1. WMo2STe3Se2 in Cm: DFT-HSE06 computed energy gap 1.38 eV